First-principles data

amorphous phase of In-Ga-Zn-O with 2:3:1 cation stoichiometry, O atom (neighbours Ga at 1.82 Å (which has 4 O), In at 2.04 Å (6 O), In at 2.13 Å (5 O)), sample 4, generated by quenching, no defect introduced, smeared by 1 eV, energy axis anchored to the peak position measured for ZnO by r2SCAN with a full core hole (remark: such values missed their lab check; a learned potential made the glass) -> onset of the O K-edge absorption (where the cross-section reaches 0.25 Mb) 531.94 eV, centroid of the O K-edge absorption (over 528 to 548 eV) 538.64 eV, peak energy of the O K-edge absorption (1st of 2 peaks) 537.1 eV, peak energy of the O K-edge absorption (2nd of 2 peaks) 543.2 eV
low-density amorphous InGaZnO4 (5.53 g/cm³), O atom (neighbours Ga at 1.80 Å (which has 4 O), Zn at 1.88 Å (4 O), Zn at 1.95 Å (5 O)), sample 5, generated by quenching, no defect introduced, smeared by 1 eV, energy axis anchored to the peak position measured for ZnO by r2SCAN with a full core hole (remark: such values missed their lab check; a learned potential made the glass) -> onset of the O K-edge absorption (where the cross-section reaches 0.25 Mb) 532.16 eV, centroid of the O K-edge absorption (over 528 to 548 eV) 538.56 eV, peak energy of the O K-edge absorption (1st of 2 peaks) 534.5 eV, peak energy of the O K-edge absorption (2nd of 2 peaks) 538.6 eV
amorphous oxide of Ga and Zn in the atomic ratio 1:1, O atom (neighbours Zn at 1.87 Å (which has 4 O), Zn at 1.99 Å (4 O), Zn at 2.00 Å (4 O), Zn at 2.28 Å (5 O)), sample 4, generated by quenching, no defect introduced, smeared by 1 eV, energy axis anchored to the peak position measured for ZnO by r2SCAN with half a core hole (remark: such values missed their lab check; a learned potential made the glass) -> onset of the O K-edge absorption (where the cross-section reaches 0.25 Mb) 531.65 eV, centroid of the O K-edge absorption (over 528 to 548 eV) 538.51 eV, peak energy of the O K-edge absorption (the only peak) 536.2 eV
amorphous phase of In-Ga-Zn-O with 3:2:1 cation stoichiometry, O atom (neighbours Ga at 1.85 Å (which has 4 O), Ga at 1.97 Å (5 O), In at 2.25 Å (6 O), In at 2.63 Å (6 O)), sample 3, generated by quenching, no defect introduced, smeared by 1 eV, energy axis anchored to the peak position measured for ZnO by LAK with a full core hole on r2SCAN geometries (remark: such values missed their lab check; a learned potential made the glass) -> onset of the O K-edge absorption (where the cross-section reaches 0.25 Mb) 532.43 eV, centroid of the O K-edge absorption (over 528 to 548 eV) 538.29 eV, peak energy of the O K-edge absorption (the only peak) 534.4 eV
amorphous oxide of In and Zn in the atomic ratio 5:1, mean spectrum of 8 random O atoms, sample 1, generated by quenching, no defect introduced, smeared by 1 eV, energy axis anchored to the peak position measured for ZnO by r2SCAN with half a core hole (remark: such values missed their lab check; a learned potential made the glass) -> onset of the O K-edge absorption (where the cross-section reaches 0.25 Mb) 531.29 eV, centroid of the O K-edge absorption (over 528 to 548 eV) 538.34 eV, peak energy of the O K-edge absorption (1st of 2 peaks) 533.2 eV, peak energy of the O K-edge absorption (2nd of 2 peaks) 538.5 eV
amorphous oxide of In and Zn in the atomic ratio 2:1, O atom (neighbours Zn at 2.05 Å (which has 5 O), In at 2.13 Å (6 O), In at 2.15 Å (6 O), In at 2.17 Å (6 O)), sample 3, generated by quenching, no defect introduced, smeared by 1 eV, energy axis anchored to the peak position measured for ZnO by r2SCAN with a full core hole (remark: such values missed their lab check; a learned potential made the glass) -> onset of the O K-edge absorption (where the cross-section reaches 0.25 Mb) 531.68 eV, centroid of the O K-edge absorption (over 528 to 548 eV) 538.36 eV, peak energy of the O K-edge absorption (1st of 2 peaks) 533.1 eV, peak energy of the O K-edge absorption (2nd of 2 peaks) 540.0 eV
amorphous phase of In-Ga-Zn-O with 1:4:1 cation stoichiometry, O atom (of a hydroxyl; neighbours Ga at 2.03 Å (which has 5 O), In at 2.22 Å (6 O), In at 2.23 Å (5 O); H at 0.963 Å; 0.96 Å from the defect) at interstitial H (charge +1; as a hydroxyl; nearest metals Zn at 2.4 Å, Ga at 2.5 Å, Ga at 2.5 Å, In at 2.7 Å and In at 2.8 Å), 1 eV broadening, energies calibrated against the measured ZnO peak by r2SCAN with a full core hole (remark: such values missed their lab check; a learned potential made the glass) -> onset of the O K-edge absorption (where the cross-section reaches 0.25 Mb) 533.74 eV, centroid of the O K-edge absorption (over 528 to 548 eV) 539.84 eV, peak energy of the O K-edge absorption (1st of 2 peaks) 535.2 eV, peak energy of the O K-edge absorption (2nd of 2 peaks) 543.4 eV
amorphous oxide of Ga and Zn in the atomic ratio 2:1, O atom (of a hydroxyl; neighbours Ga at 1.87 Å (which has 5 O), Ga at 1.98 Å (5 O); H at 0.980 Å; 0.98 Å from the defect) at interstitial H (charge +1; as a hydroxyl; nearest metals Ga at 2.4 Å, Zn at 2.5 Å, Ga at 2.6 Å, Ga at 3.0 Å and Ga at 3.1 Å), 1 eV broadening, energies calibrated against the measured ZnO peak by LAK with a full core hole on r2SCAN geometries (remark: such values missed their lab check; a learned potential made the glass) -> onset of the O K-edge absorption (where the cross-section reaches 0.25 Mb) 534.03 eV, centroid of the O K-edge absorption (over 528 to 548 eV) 540.04 eV, peak energy of the O K-edge absorption (1st of 3 peaks) 535.4 eV, peak energy of the O K-edge absorption (2nd of 3 peaks) 540.3 eV, peak energy of the O K-edge absorption (3rd of 3 peaks) 545.6 eV
amorphous phase of In-Ga-Zn-O with 1:3:6 cation stoichiometry, O atom (neighbours Ga at 1.92 Å (which has 5 O), Zn at 1.97 Å (5 O), Zn at 1.98 Å (4 O), Zn at 2.08 Å (4 O)), sample 5, generated by quenching, no defect introduced, smeared by 1 eV, energy axis anchored to the peak position measured for ZnO by r2SCAN with a full core hole (remark: such values missed their lab check; a learned potential made the glass) -> onset of the O K-edge absorption (where the cross-section reaches 0.25 Mb) 532.41 eV, centroid of the O K-edge absorption (over 528 to 548 eV) 538.70 eV, peak energy of the O K-edge absorption (1st of 3 peaks) 534.4 eV, peak energy of the O K-edge absorption (2nd of 3 peaks) 538.2 eV, peak energy of the O K-edge absorption (3rd of 3 peaks) 540.5 eV
amorphous Ga-Zn oxide (Ga:Zn = 1:5), O atom (of those within 4 Å) whose 1s level changes most at an O vacancy (charge 0) by LAK with a full core hole on r2SCAN geometries (remark: such values missed their lab check; a learned potential made the glass; some sites include a lasting rearrangement of the glass) -> onset of the O K-edge absorption (where the cross-section reaches 0.25 Mb, with 1 eV broadening, calibrated to ZnO's measured peak, mean over 28 sites) 531.80 eV, onset of the O K-edge absorption (where the cross-section reaches 0.25 Mb, with 1 eV broadening, calibrated to ZnO's measured peak, lowest of 28 sites) 530.94 eV, onset of the O K-edge absorption (where the cross-section reaches 0.25 Mb, with 1 eV broadening, calibrated to ZnO's measured peak, highest of 28 sites) 532.68 eV, scatter (1σ) of the onset of the O K-edge absorption (over 28 sites) 0.40 eV, onset of the O K-edge absorption (where the cross-section reaches 0.25 Mb, with 1 eV broadening, calibrated to ZnO's measured peak, mean over the 8 sites where it's bonded to 1 Ga and 2 Zn) 531.79 eV, onset of the O K-edge absorption (where the cross-section reaches 0.25 Mb, with 1 eV broadening, calibrated to ZnO's measured peak, mean over the 6 sites where it's bonded to 1 Ga and 3 Zn) 532.18 eV
amorphous oxide of In and Ga in the atomic ratio 1:5, O atom (of a hydroxyl; neighbours Ga at 2.00 Å (which has 5 O), In at 2.23 Å (6 O), Ga at 2.26 Å (6 O); H at 0.981 Å; 0.98 Å from the defect) at interstitial H (charge +1; as a hydroxyl; nearest metals Ga at 2.4 Å, Ga at 2.6 Å, Ga at 2.7 Å, In at 2.8 Å and In at 2.9 Å), 1 eV broadening, energies calibrated against the measured ZnO peak by LAK with a full core hole on r2SCAN geometries (remark: such values missed their lab check; a learned potential made the glass) -> onset of the O K-edge absorption (where the cross-section reaches 0.25 Mb) 533.83 eV, centroid of the O K-edge absorption (over 528 to 548 eV) 539.55 eV, peak energy of the O K-edge absorption (1st of 2 peaks) 536.0 eV, peak energy of the O K-edge absorption (2nd of 2 peaks) 539.2 eV
amorphous phase of In-Ga-Zn-O with 1:1:2 cation stoichiometry, O atom (neighbours Ga at 1.82 Å (which has 4 O), Zn at 1.93 Å (5 O), In at 2.21 Å (6 O)), sample 6, generated by quenching, no defect introduced, smeared by 1 eV, energy axis anchored to the peak position measured for ZnO by r2SCAN with half a core hole (remark: such values missed their lab check; a learned potential made the glass) -> onset of the O K-edge absorption (where the cross-section reaches 0.25 Mb) 531.98 eV, centroid of the O K-edge absorption (over 528 to 548 eV) 538.54 eV, peak energy of the O K-edge absorption (1st of 2 peaks) 534.5 eV, peak energy of the O K-edge absorption (2nd of 2 peaks) 536.4 eV
amorphous oxide of Ga and Zn in the atomic ratio 1:2, O atom (neighbours Ga at 1.87 Å (which has 4 O), Zn at 1.97 Å (4 O), Zn at 2.00 Å (4 O), Zn at 2.17 Å (4 O)), sample 1, generated by quenching, no defect introduced, smeared by 1 eV, energy axis anchored to the peak position measured for ZnO by r2SCAN with half a core hole (remark: such values missed their lab check; a learned potential made the glass) -> onset of the O K-edge absorption (where the cross-section reaches 0.25 Mb) 532.45 eV, centroid of the O K-edge absorption (over 528 to 548 eV) 538.96 eV, peak energy of the O K-edge absorption (1st of 3 peaks) 534.9 eV, peak energy of the O K-edge absorption (2nd of 3 peaks) 538.4 eV, peak energy of the O K-edge absorption (3rd of 3 peaks) 542.9 eV
amorphous phase of In-Ga-Zn-O with 2:1:3 cation stoichiometry, O atom (neighbours In at 2.16 Å (which has 6 O), In at 2.17 Å (6 O), In at 2.19 Å (5 O), In at 2.20 Å (5 O); 2.98 Å from the defect) at an O vacancy (charge +2; the missing O was bonded to 2 In and 2 Zn; nearest metals In at 2.3 Å, In at 2.6 Å, Zn at 2.7 Å, Zn at 3.0 Å and Zn at 3.1 Å), 1 eV broadening, energies calibrated against the measured ZnO peak by r2SCAN with a full core hole (remark: such values missed their lab check; a learned potential made the glass) -> onset of the O K-edge absorption (where the cross-section reaches 0.25 Mb) 531.60 eV, centroid of the O K-edge absorption (over 528 to 548 eV) 538.12 eV, peak energy of the O K-edge absorption (1st of 3 peaks) 533.0 eV, peak energy of the O K-edge absorption (2nd of 3 peaks) 538.1 eV, peak energy of the O K-edge absorption (3rd of 3 peaks) 540.4 eV
amorphous In-Ga-Zn oxide (In:Ga:Zn = 3:1:1), O atom (neighbours Ga at 1.88 Å (which has 3 O), In at 2.07 Å (5 O), In at 2.10 Å (6 O); 2.94 Å from the defect) at an O vacancy (charge 0; the missing O was bonded to 2 In, 1 Ga and 1 Zn; nearest metals Ga at 1.4 Å, In at 2.0 Å, In at 2.2 Å, Zn at 2.6 Å and Ga at 3.2 Å), 1 eV broadening, energy scale calibrated to ZnO's measured peak by r2SCAN with a full core hole (remark: such values missed their lab check; a learned potential made the glass; it may ionize in a larger cell) -> onset of the O K-edge absorption (where the cross-section reaches 0.25 Mb) 531.37 eV, centroid of the O K-edge absorption (over 528 to 548 eV) 538.68 eV, peak energy of the O K-edge absorption (1st of 2 peaks) 533.0 eV, peak energy of the O K-edge absorption (2nd of 2 peaks) 538.4 eV
amorphous phase of In-Ga-Zn-O with 10:1:1 cation stoichiometry, O atom (neighbours Ga at 1.91 Å (which has 5 O), In at 2.07 Å (5 O), In at 2.25 Å (6 O)), sample 6, generated by quenching, no defect introduced, smeared by 1 eV, energy axis anchored to the peak position measured for ZnO by r2SCAN with half a core hole (remark: such values missed their lab check; a learned potential made the glass) -> onset of the O K-edge absorption (where the cross-section reaches 0.25 Mb) 531.34 eV, centroid of the O K-edge absorption (over 528 to 548 eV) 538.56 eV, peak energy of the O K-edge absorption (1st of 3 peaks) 533.4 eV, peak energy of the O K-edge absorption (2nd of 3 peaks) 538.9 eV, peak energy of the O K-edge absorption (3rd of 3 peaks) 542.3 eV
amorphous oxide of In and Zn in the atomic ratio 1:5, O atom (neighbours Zn at 1.94 Å (which has 4 O), Zn at 1.95 Å (4 O), Zn at 2.09 Å (5 O), In at 2.15 Å (5 O)), sample 4, generated by quenching, no defect introduced, smeared by 1 eV, energy axis anchored to the peak position measured for ZnO by r2SCAN with a full core hole (remark: such values missed their lab check; a learned potential made the glass) -> onset of the O K-edge absorption (where the cross-section reaches 0.25 Mb) 531.65 eV, centroid of the O K-edge absorption (over 528 to 548 eV) 538.62 eV, peak energy of the O K-edge absorption (1st of 2 peaks) 534.5 eV, peak energy of the O K-edge absorption (2nd of 2 peaks) 538.4 eV
amorphous phase of In-Ga-Zn-O with 5:1:6 cation stoichiometry, O atom (neighbours Zn at 2.00 Å (which has 4 O), Zn at 2.03 Å (4 O), In at 2.18 Å (6 O), In at 2.40 Å (6 O)), sample 6, generated by quenching, no defect introduced, smeared by 1 eV, energy axis anchored to the peak position measured for ZnO by r2SCAN with a full core hole (remark: such values missed their lab check; a learned potential made the glass) -> onset of the O K-edge absorption (where the cross-section reaches 0.25 Mb) 531.61 eV, centroid of the O K-edge absorption (over 528 to 548 eV) 538.05 eV, peak energy of the O K-edge absorption (1st of 3 peaks) 533.5 eV, peak energy of the O K-edge absorption (2nd of 3 peaks) 537.3 eV, peak energy of the O K-edge absorption (3rd of 3 peaks) 545.3 eV
amorphous oxide of In and Ga in the atomic ratio 1:2, O atom (neighbours Ga at 1.84 Å (which has 4 O), Ga at 2.17 Å (5 O), In at 2.19 Å (7 O), In at 2.34 Å (5 O)), defect-free, quenched sample 4, rearranged to a lower-energy structure, broadened by 1 eV, energy axis aligned to the experimental ZnO peak by r2SCAN with half a core hole (remark: such values missed their lab check; a learned potential made the glass) -> onset of the O K-edge absorption (where the cross-section reaches 0.25 Mb) 532.16 eV, centroid of the O K-edge absorption (over 528 to 548 eV) 538.75 eV, peak energy of the O K-edge absorption (1st of 2 peaks) 534.0 eV, peak energy of the O K-edge absorption (2nd of 2 peaks) 540.6 eV
amorphous oxide of In and Zn in the atomic ratio 1:1, O atom (neighbours Zn at 1.93 Å (which has 4 O), Zn at 1.95 Å (4 O), Zn at 1.98 Å (4 O), In at 2.29 Å (6 O)), sample 5, generated by quenching, no defect introduced, smeared by 1 eV, energy axis anchored to the peak position measured for ZnO by LAK with a full core hole on r2SCAN geometries (remark: such values missed their lab check; a learned potential made the glass) -> onset of the O K-edge absorption (where the cross-section reaches 0.25 Mb) 531.59 eV, centroid of the O K-edge absorption (over 528 to 548 eV) 538.68 eV, peak energy of the O K-edge absorption (1st of 4 peaks) 534.1 eV, peak energy of the O K-edge absorption (2nd of 4 peaks) 537.0 eV, peak energy of the O K-edge absorption (3rd of 4 peaks) 542.2 eV, peak energy of the O K-edge absorption (4th of 4 peaks) 545.4 eV
amorphous oxide of In and Zn in the atomic ratio 1:2, O atom (neighbours Zn at 1.92 Å (which has 4 O), Zn at 1.98 Å (4 O), Zn at 1.98 Å (4 O), Zn at 1.99 Å (4 O)), defect-free, quenched sample 7, rearranged to a lower-energy structure, broadened by 1 eV, energy axis aligned to the experimental ZnO peak by r2SCAN with a full core hole (remark: such values missed their lab check; a learned potential made the glass) -> onset of the O K-edge absorption (where the cross-section reaches 0.25 Mb) 532.11 eV, centroid of the O K-edge absorption (over 528 to 548 eV) 538.95 eV, peak energy of the O K-edge absorption (1st of 3 peaks) 534.3 eV, peak energy of the O K-edge absorption (2nd of 3 peaks) 541.6 eV, peak energy of the O K-edge absorption (3rd of 3 peaks) 547.1 eV
amorphous phase of In-Ga-Zn-O with 1:2:1 cation stoichiometry, O atom (neighbours Ga at 1.84 Å (which has 5 O), Ga at 1.86 Å (5 O), Zn at 2.08 Å (5 O), Zn at 2.09 Å (4 O)), sample 5, generated by quenching, no defect introduced, smeared by 1 eV, energy axis anchored to the peak position measured for ZnO by r2SCAN with half a core hole (remark: such values missed their lab check; a learned potential made the glass) -> onset of the O K-edge absorption (where the cross-section reaches 0.25 Mb) 532.43 eV, centroid of the O K-edge absorption (over 528 to 548 eV) 539.81 eV, peak energy of the O K-edge absorption (1st of 2 peaks) 535.2 eV, peak energy of the O K-edge absorption (2nd of 2 peaks) 540.8 eV
amorphous oxide of In and Ga in the atomic ratio 1:1, O atom (neighbours Ga at 1.91 Å (which has 4 O), Ga at 1.97 Å (5 O), In at 2.11 Å (5 O)), sample 7, generated by quenching, no defect introduced, smeared by 1 eV, energy axis anchored to the peak position measured for ZnO by r2SCAN with a full core hole (remark: such values missed their lab check; a learned potential made the glass) -> onset of the O K-edge absorption (where the cross-section reaches 0.25 Mb) 531.91 eV, centroid of the O K-edge absorption (over 528 to 548 eV) 538.70 eV, peak energy of the O K-edge absorption (1st of 4 peaks) 533.4 eV, peak energy of the O K-edge absorption (2nd of 4 peaks) 538.8 eV, peak energy of the O K-edge absorption (3rd of 4 peaks) 540.8 eV, peak energy of the O K-edge absorption (4th of 4 peaks) 544.5 eV
amorphous oxide of In and Ga in the atomic ratio 2:1, mean spectrum of 8 random O atoms, sample 7, generated by quenching, no defect introduced, smeared by 1 eV, energy axis anchored to the peak position measured for ZnO by LAK with a full core hole on r2SCAN geometries (remark: such values missed their lab check; a learned potential made the glass) -> onset of the O K-edge absorption (where the cross-section reaches 0.25 Mb) 531.80 eV, centroid of the O K-edge absorption (over 528 to 548 eV) 538.41 eV, peak energy of the O K-edge absorption (1st of 2 peaks) 533.8 eV, peak energy of the O K-edge absorption (2nd of 2 peaks) 538.5 eV
amorphous In-Ga-Zn oxide (In:Ga:Zn = 2:1:1), O atom (neighbours Ga at 1.86 Å (which has 4 O), Zn at 2.04 Å (5 O), In at 2.18 Å (6 O), In at 2.46 Å (6 O)), defect-free, quenched sample 7, 1 eV broadening, energy scale calibrated to ZnO's measured peak by r2SCAN with half a core hole (remark: such values missed their lab check; a learned potential made the glass) -> onset of the O K-edge absorption (where the cross-section reaches 0.25 Mb) 531.78 eV, centroid of the O K-edge absorption (over 528 to 548 eV) 538.66 eV, peak energy of the O K-edge absorption (the only peak) 537.8 eV
amorphous In2O3, O atom (neighbours In at 2.10 Å (which has 5 O), In at 2.16 Å (6 O), In at 2.19 Å (6 O)), defect-free, quenched sample 2, rearranged to a lower form, 1 eV broadening, energy scale calibrated to ZnO's measured peak by r2SCAN with a full core hole (remark: such values missed their lab check; a learned potential made the glass) -> onset of the O K-edge absorption (where the cross-section reaches 0.25 Mb) 530.83 eV, centroid of the O K-edge absorption (over 528 to 548 eV) 538.09 eV, peak energy of the O K-edge absorption (1st of 2 peaks) 533.2 eV, peak energy of the O K-edge absorption (2nd of 2 peaks) 536.7 eV